First-principles data

| Crystal | Space group | Case | Functional | Remark | Surface energy [J/m²] |
|---|---|---|---|---|---|
| SrBON | R-3c | (10-11) surface | r2SCAN meta-GGA | - | 0.9 |
| double perovskite NiMnSc₂O₆ | - | (113̄) surface | r2SCAN meta-GGA | - | 1.5 |
| Ti₄ON | P2/m | (101̄) surface | r2SCAN meta-GGA | - | 2.2 |
| pyrochlore Nd₂Pt₂O₇ | - | (110) surface | r2SCAN meta-GGA | may be polar | 1.7 |
| LiSrAs | Pnma | (111) surface | r2SCAN meta-GGA | - | 0.8 |
| Zr₂Si | I4/mcm | (211) surface | r2SCAN meta-GGA | - | 2.1 |
| La₃ZnSi₃ | Cmcm | (011) surface | r2SCAN meta-GGA | - | 0.9 |
| Heusler TbCu₂In | - | (111) surface | r2SCAN+rVV10 | - | 1.6 |
| InB3O6 | C2 | (021) surface | r2SCAN meta-GGA | - | 0.9 |
| InGaBi2 | I-42d | (001) surface | r2SCAN+rVV10 | - | 0.6 |
| SnSb3 | R-3m | (0001) surface | r2SCAN+rVV10 | - | 0.4 |
| YPtBi | F-43m | (331) surface | r2SCAN+rVV10 | - | 1.4 |